First-principles data

| Formula | Symmetry | Case | Theory | Remark | Result | measured |
|---|---|---|---|---|---|---|
| CdMnSe2 | Cm | - | PBE0 | - | computed bandgap 2.85 eV | - |
| Sc2AlN3 | P-3m1 | +1% uniaxial strain along [11-20] | PBEsol | - | ⟨ε_⊥⟩ -0.206 % | - |
| CaPbHf2O6 | Amm2 | at 5 GPa | r2SCAN | - | computed smallest direct gap 3.643 eV | - |
| BaPd2PAs | P4mm | - | revPBE | - | near-Fermi-level density of states (DOS, window half-width ≈ 0.2 eV) 0.367 states/eV per atom | - |
| HgZnSTe | R3m | at 8 GPa | PBE0 | - | computed bandgap 1.39 eV | - |
| BaAlSi | P-6m2 | -1.5% biaxial strain in the (0001) plane | AM05 | without LO-TO splitting | maximum zone-center phonon frequency (no LO-TO splitting) 449 1/cm | - |
| Mo3CrN4 | P2/m | +2% biaxial strain in the (001) plane | PET-OMat-S (machine-learned potential) | - | E(ε) − E(0) 11.80 meV per atom; mean in-plane normal stress in the tension-positive convention 9.326 GPa | - |
| GaB5N4P2 | Amm2 | at 1.5 GPa | HSE06@PBE | - | computed smallest direct gap 1.327 eV | - |
| GeSi3 | P3m1 | +2.4% biaxial strain in the (0001) plane, other dimensions held | PBEsol | doubtful: the gap is so narrow that the bands may be inverted | hole conductivity effective mass (directional harmonic mean) 0.173 m₀ | - |
| 21R-carborundum | R3m | +0.75% uniaxial strain along [0001] | PBE+D3(BJ) | - | hole conductivity effective mass (directional harmonic mean) 0.732 m₀ | unstrained SiC (phase not stated): hole mass 1 m_e |
| MgGePBi | R3m | at 8 GPa | PBE | - | volume change -13.54 % | - |
| NbMoCo10 | R-3 | - | PBEsol | - | ρ 9.648 g/cc; nearest-neighbor distance averaged over all atoms 2.444 angstrom; cell parameter a 4.358 angstrom; lattice constant c 24.43 angstrom; average Co-site bond length (12 nearest neighbors) 2.509 angstrom | - |
| Zr4S7Se | Pm | - | PBE | doubtful | m_e* 0.57 m₀ | - |
| NbMoSn2S8 | Pmm2 | +2.25% biaxial strain in the (010) plane | optB88-vdW | doubtful: it includes the strain energy of another functional's geometry | E(ε) − E(0) -5.267 meV per atom | - |
| TaWMo2 | P2/m | - | LDA | - | near-Fermi-level density of states (DOS, window half-width ≈ 0.2 eV) 0.423 states/eV per atom; Fermi-surface average of v_F 7.303 10⁵ m/s | - |
| WMoS4 | P-6m2 | - | PET-MAD-S 1.6+D3(BJ) (machine-learned potential) | - | mean atomic volume 17.9 Å³/atom | - |